| Compound | Symmetry | System | Theory | Result |
|---|---|---|---|---|
| Heusler FeCo<sub>2</sub>Ge | - | Re<sub>Fe</sub>, substituted fraction x = 1/8 | DFT-r2SCAN | DOS near E<sub>F</sub> (about ±0.4 eV) 0.339 states/eV per atom; electron spin polarization in an energy window around E<sub>F</sub> -13.06 %; total spin magnetic moment of the cell 46.94 μ_B; largest atomic spin magnetic moment 3.112 μ_B |
| Ti<sub>6</sub>CO<sub>2</sub> (001) surface | No. 58 | 17.8-Å-thick slab | HISS | WF 3.0 eV |
| titanium fluoride TiF | - | Br<sub>F</sub> in a sheet, substituted fraction x = 1/18 | DFT (LDA) | DOS near E<sub>F</sub> (about ±0.4 eV) 0.378 states/eV per atom |
| intermetallic MoPt<sub>4</sub>Ni<sub>3</sub> | No. 12 | Au<sub>Ni</sub> (next to 4 Mo and 8 Pt), substituted fraction x = 1/12 | DFT-HSE06 | DOS near E<sub>F</sub> (about ±0.4 eV) 0.363 states/eV per atom; electron spin polarization in an energy window around E<sub>F</sub> 11.85 %; total spin magnetic moment of the cell 20.71 μ_B; largest atomic spin magnetic moment 1.402 μ_B |